monoclinic TaNi6Cu5 in No. 10, neutral antisite Ta on the Cu sublattice (next to 3 Cu, 8 Ni and 1 Ta), 24-atom supercell by r²SCAN → mean outward shift of the defect site's first shell of neighbours 0.029 Å, largest shift of a host atom 0.120 Å
orthorhombic ScZnVO4 in No. 74, neutral Sc vacancy defect, 28-atom supercell by r²SCAN → mean outward shift of the defect site's first shell of neighbours 0.163 Å, largest shift of a host atom 0.218 Å
rhombohedral BaTl2Cr2O8 in No. 166, neutral O vacancy defect (2-fold site), 26-atom supercell by r²SCAN → mean outward shift of the defect site's first shell of neighbours 0.302 Å, largest shift of a host atom 0.620 Å
trigonal NbWS3Se in No. 156, neutral Se vacancy defect (site 1 of 2), 48-atom supercell by r2SCAN+rVV10 → mean outward shift of the defect site's first shell of neighbours -0.051 Å, largest shift of a host atom 0.066 Å
monoclinic Hf3BSe3 in No. 11, neutral antisite B on the Se sublattice (5-fold site), 28-atom supercell by r²SCAN → mean outward shift of the defect site's first shell of neighbours -0.149 Å, largest shift of a host atom 0.181 Å
AuCu3-type UPb3, neutral U vacancy defect, 32-atom supercell by GGA-PBEsol (remark: not the ground state) → mean outward shift of the defect site's first shell of neighbours -0.061 Å, largest shift of a host atom 0.061 Å
tetragonal In3BiTe4 in No. 139, neutral antisite Bi on the In sublattice (site 2 of 2), 32-atom supercell by r²SCAN → mean outward shift of the defect site's first shell of neighbours 0.007 Å, largest shift of a host atom 0.043 Å
Yb2Pd2In in P4/mbm, neutral Yb-on-In antisite, 40-atom cell by r²SCAN → mean outward shift of the defect site's first shell of neighbours 0.033 Å, largest shift of a host atom 0.174 Å
monoclinic Sn3Si4C3 in No. 8, neutral antisite C on the Si sublattice (next to 4 Si), 30-atom supercell by r²SCAN → mean outward shift of the defect site's first shell of neighbours -0.323 Å, largest shift of a host atom 0.349 Å
In2Al3P2As3 in Cm, neutral Al vacancy (next to 2 As and 2 P), 30-atom cell by r²SCAN → mean outward shift of the defect site's first shell of neighbours -0.088 Å, largest shift of a host atom 0.232 Å
orthorhombic PtAu4Ag in No. 65, neutral antisite Au on the Pt sublattice, 36-atom supercell by r²SCAN → mean outward shift of the defect site's first shell of neighbours 0.018 Å, largest shift of a host atom 0.035 Å
tetragonal Na2BaSiSe4 in No. 121, neutral antisite Se on the Si sublattice, 32-atom supercell by r²SCAN → mean outward shift of the defect site's first shell of neighbours 0.239 Å, largest shift of a host atom 0.240 Å
tetragonal Pd15CuIn4 in No. 123, neutral In vacancy defect (site 2 of 2), 40-atom supercell by r²SCAN → mean outward shift of the defect site's first shell of neighbours -0.044 Å, largest shift of a host atom 0.092 Å
orthorhombic ordered In0.25Al0.75As in No. 24, neutral antisite As on the In sublattice, 32-atom supercell by r²SCAN → mean outward shift of the defect site's first shell of neighbours 0.007 Å, largest shift of a host atom 0.025 Å
Nb2CuSn in P4/mmm, neutral Sn vacancy, 32-atom cell by r²SCAN → mean outward shift of the defect site's first shell of neighbours -0.059 Å, largest shift of a host atom 0.109 Å
tetragonal LaYGa2 in No. 123, neutral La vacancy defect, 32-atom supercell by r²SCAN → mean outward shift of the defect site's first shell of neighbours -0.091 Å, largest shift of a host atom 0.313 Å
tetragonal CaBi2O6 in No. 136, neutral O vacancy defect (site 1 of 2), 36-atom supercell by r²SCAN → mean outward shift of the defect site's first shell of neighbours 0.177 Å, largest shift of a host atom 0.374 Å
hexagonal SrPd6Sb4 in No. 187, neutral antisite Pd on the Sb sublattice (9-fold site), 33-atom supercell by r²SCAN → mean outward shift of the defect site's first shell of neighbours 0.069 Å, largest shift of a host atom 0.084 Å
orthorhombic Au5Cu3 in No. 65, neutral Cu vacancy defect (next to 10 Au and 2 Cu), 32-atom supercell by r²SCAN → mean outward shift of the defect site's first shell of neighbours -0.017 Å, largest shift of a host atom 0.043 Å
tetragonal MnFe2ZnN in No. 123, neutral antisite Mn on the Zn sublattice, 30-atom supercell by r²SCAN → mean outward shift of the defect site's first shell of neighbours 0.005 Å, largest shift of a host atom 0.053 Å
Ca2Pd3Ag in P63/mmc, neutral Ag vacancy, 36-atom cell by r²SCAN → mean outward shift of the defect site's first shell of neighbours -0.033 Å, largest shift of a host atom 0.035 Å
tetragonal Rh5Pt2 in No. 139, neutral Rh vacancy defect (site 2 of 3), 35-atom supercell by r²SCAN → mean outward shift of the defect site's first shell of neighbours -0.033 Å, largest shift of a host atom 0.050 Å
tetragonal CdIn2GeN4 in No. 121, neutral Ge vacancy defect, 32-atom supercell by r²SCAN → mean outward shift of the defect site's first shell of neighbours 0.334 Å, largest shift of a host atom 0.334 Å
hexagonal Lu5Ge3C in No. 193, neutral antisite Ge on the C sublattice, 36-atom supercell by r²SCAN → mean outward shift of the defect site's first shell of neighbours 0.324 Å, largest shift of a host atom 0.394 Å
trigonal WMo2SnS8 in No. 156, neutral S vacancy defect (site 1 of 8), 36-atom supercell by rVV10 (remark: doubtful: the cells may differ in a second way, such as a distortion that only some of them made, so their differences needn't come from the stated change) → mean outward shift of the defect site's first shell of neighbours -0.134 Å, largest shift of a host atom 1.872 Å
rhombohedral Mg3Ag4Al in No. 166, neutral antisite Mg on the Al sublattice, 32-atom supercell by r²SCAN → mean outward shift of the defect site's first shell of neighbours 0.053 Å, largest shift of a host atom 0.062 Å
trigonal Zr2TiS2Se4 in No. 156, neutral Se vacancy defect (site 2 of 4), 36-atom supercell by r2SCAN+D3(BJ) → mean outward shift of the defect site's first shell of neighbours 0.041 Å, largest shift of a host atom 0.043 Å
monoclinic Sn2GeSi11 in No. 8, neutral Si vacancy defect (site 11 of 11), 42-atom supercell by GGA-PBEsol → mean outward shift of the defect site's first shell of neighbours -0.318 Å, largest shift of a host atom 0.637 Å
orthorhombic ordered PbSe0.6Te0.4 in No. 71, neutral Pb vacancy defect (site 1 of 3), 30-atom supercell by r²SCAN → mean outward shift of the defect site's first shell of neighbours 0.062 Å, largest shift of a host atom 0.163 Å
KH3Cu2P2O8F2 in C2/m, neutral O vacancy (site 3 of 3), 36-atom cell by r²SCAN → mean outward shift of the defect site's first shell of neighbours -0.339 Å, largest shift of a host atom 0.866 Å
tetragonal La2Ni4InGa3 in No. 115, neutral antisite Ni on the Ga sublattice (4-fold site), 30-atom supercell by r²SCAN → mean outward shift of the defect site's first shell of neighbours 0.002 Å, largest shift of a host atom 0.146 Å
trigonal ZrTi4NbN6 in No. 156, neutral N vacancy defect (site 3 of 6), 48-atom supercell by r²SCAN → mean outward shift of the defect site's first shell of neighbours 0.045 Å